Calculated properties

LAK on r²SCAN geometries gives an O atom (bonded to 3 In and 1 Ga; 3.34 Å from the defect) at an O vacancy holding two H (charge +2; as one H on metal and a hydroxyl; the missing O was bonded to 3 In; nearest metals In at 2.0 Å, In at 2.1 Å, In at 2.3 Å, Zn at 3.1 Å and In at 3.2 Å) in amorphous InGaZnO4 (remark: such values missed their lab check; a learned potential made the glass) a NQCC C_Q for ¹⁷O of 2.53 MHz.